DFT results

Calculations on Y2FePt4Ge3 (space group P-4m2) with DFT (r2SCAN) yield an average QTAIM charge of Y of 1.83 e, an average QTAIM charge of Fe of 0.59 e, an average QTAIM charge of Pt of -1.25 e and an average QTAIM charge of Ge of 0.25 e. Calculations on Cr2TaSi6 (space group C222, No. 21) with DFT (r2SCAN) yield an average QTAIM charge of Ta of 0.80 e, an average QTAIM charge of Cr of 0.53 e and an average QTAIM charge of Si of -0.31 e.